Ag3WO3F3 (R3, no. 146) | TM | formation energy from the elements: -1.5 eV per atom
MoPd (Pmma) | PBEsol | formation energy from the elements: 0.0 eV per atom
BaSr2LaO4 (Cm, no. 8) | r2SCAN | formation energy from the elements: -2.9 eV per atom
LiMgHgSb (F-43m, no. 216) | WC | formation energy from the elements: -0.5 eV per atom
Sr2CuAuO4 (P4/mmm, no. 123) | PBEsol | formation energy from the elements: -1.6 eV per atom
BaAg2GaGe (I-4m2) | PET-MAD-S 1.6 (machine-learned potential) | formation energy from the elements: -0.3 eV per atom
zinc-blende HgS | RPA@r2SCAN | formation energy from the elements: -0.2 eV per atom [measured: formation enthalpy = -53.6 kJ/mol (metacinnabar, 298.15 K)]
Mg3Ti2 (R-3m, no. 166) | SevenNet-l3i5 (machine-learned potential) | formation energy from the elements: 0.1 eV per atom